r2SCAN run on Nb₄FeGe₃ [I4/mcm, #140] finished: magnetisation = 0.26 T, spin polarisation at Fermi level = -23 %
r2SCAN+U run on Cs₂NaCeF₆ [Fm3̄m, #225] finished: magnetisation = 0.060 T
r2SCAN run on Ca₃ScNi₈ [R3m, #160] finished: magnetisation = 0.087 T, spin polarisation at Fermi level = -29 %
r2SCAN run on Ti₂Au₃Zn [P3̄m1, #164] finished: magnetisation = 0.17 T, spin polarisation at Fermi level = 34 %
r2SCAN run on Y₅Fe₂Cu [I4/mcm, #140] finished: magnetisation = 0.11 T, spin polarisation at Fermi level = -9 %
r2SCAN run on CuTi₂Se₄ [Fd3̄m, #227] finished: magnetisation = 0.077 T, spin polarisation at Fermi level = 88 %
r2SCAN+U run on Cs₂Co₂PaO₆ [P2₁/m, #11] finished: magnetisation = 0.056 T
r2SCAN run on Ti2MnNiRh2Al2 [P-4m2] finished: magnetisation = 0.028 T, spin polarisation at Fermi level = -4 %
r2SCAN run on VNi₂Ru [P4/mmm, #123] finished: magnetisation = 0.18 T, spin polarisation at Fermi level = -53 %
r2SCAN run on Ni3Rh3Pt2 [Pmmm] finished: magnetisation = 0.65 T, spin polarisation at Fermi level = -29 %
r2SCAN+rVV10 run on Hg₃PuTe₂F₆ [C2/m, #12] finished: magnetisation = 0.20 T
r2SCAN+U run on Mn7W(PO4)12 [P1] finished: magnetisation = 0.074 T, spin polarisation at Fermi level = -92 %
r2SCAN+rVV10 run on vanadium disulfide [R3̄m, #166] finished: magnetisation = 0.22 T, spin polarisation at Fermi level = 51 %
r2SCAN+U+rVV10 run on KPbVCl₆ [P312, #149] finished: magnetisation = 0.088 T
r2SCAN+rVV10 run on C₁₀H₂₂Cl₂CuN₂O₈S₂ [P1̄, #2] finished: magnetisation = 0.027 T
r2SCAN run on Na₄BaCu₃F₁₂ [Im3̄, #204] finished: magnetisation = 0.14 T